PET-OMat-S (machine-learned potential) predicts that B replacing Si (site 2 of 4) in CSi7 (#115) (1 out of 28) has a substitution energy of 1.4 eV.